At the r2SCAN meta-GGA level, interstitial Ta in cubic BAs (F-43m) (charge +1) shows a Ta–B distance to the 3 nearest B neighbors of 2.17 Å, a Ta–B stretching force constant for the 3 nearest B neighbors of 10.0 eV/Å², a Ta–B distance (4th nearest B atom) of 2.33 Å, a spring constant along the line from tantalum to the 4th closest boron atom of 9.6 eV/Å², a Ta–As distance to the 3 nearest As neighbors of 2.54 Å and a Ta–As stretching force constant for the 3 nearest As neighbors of 8.0 eV/Å².